Simulation summary

Q: What does hybrid DFT (HSE06) give for Li14Tc2N9 (#147)?
A: The highest Tc on-site moment magnitude within atom-centered spheres is 0.22 Bohr magnetons.

Q: What does hybrid DFT (HSE06) give for Ag2VF8 (#12)?
A: The highest Ag on-site moment magnitude within atom-centered spheres is 0.32 Bohr magnetons and the highest F on-site moment magnitude within atom-centered spheres is 0.16 Bohr magnetons.

Task: estimate the hybrid DFT (HSE06) result for Cs2Co3ScF12 (#2).
Answer: highest Co on-site moment magnitude within atom-centered spheres 3.18 Bohr magnetons and highest F on-site moment magnitude within atom-centered spheres 0.12 Bohr magnetons

Q: What does hybrid DFT (HSE06) give for NaCa2RuO6 (#14)?
A: The highest Ru on-site moment magnitude within atom-centered spheres is 0.51 Bohr magnetons and the highest O on-site moment magnitude within atom-centered spheres is 0.16 Bohr magnetons.

Q: What does hybrid DFT (HSE06) give for SrCaMnNbO6 (#119)?
A: The highest Mn on-site moment magnitude within atom-centered spheres is 3.26 Bohr magnetons.

Q: What does hybrid DFT (HSE06) give for CsRb5ZnFeO5 (Cm)?
A: The highest Fe on-site moment magnitude within atom-centered spheres is 3.28 Bohr magnetons and the highest O on-site moment magnitude within atom-centered spheres is 0.14 Bohr magnetons.

Task: estimate the hybrid DFT (HSE06) result for MnFeF4 (#14).
Answer: highest Mn on-site moment magnitude within atom-centered spheres 4.25 Bohr magnetons and highest Fe on-site moment magnitude within atom-centered spheres 3.47 Bohr magnetons

Task: estimate the hybrid DFT (HSE06) result for Tl2MgV3F12 (#12).
Answer: highest V on-site moment magnitude within atom-centered spheres 1.90 Bohr magnetons

Q: What does hybrid DFT (HSE06) give for Na3Li2AlF9 (#164)?
A: The highest F on-site moment magnitude within atom-centered spheres is 0.34 Bohr magnetons.

Q: What does hybrid DFT (HSE06) give for PbY2IrO8 (#65)?
A: The highest Ir on-site moment magnitude within atom-centered spheres is 0.44 Bohr magnetons.

Task: estimate the hybrid DFT (HSE06) result for AlTaW2O8 (#13).
Answer: highest W on-site moment magnitude within atom-centered spheres 0.80 Bohr magnetons

Q: What does hybrid DFT (HSE06) give for Ag3PtCl6F2 (#12)?
A: The highest Ag on-site moment magnitude within atom-centered spheres is 0.37 Bohr magnetons and the highest F on-site moment magnitude within atom-centered spheres is 0.12 Bohr magnetons.